Computed values

| formula | method | remark | thermochemical threshold E_th(0 K) [eV] |
|---|---|---|---|
| the gas-phase dissociative ionization e⁻ + Si(CF3)F → Si(CF3) + F⁺ + 2 e⁻ | ωB97M-V//ωB97X-D3(BJ) | not checked against measurements | 23.76 |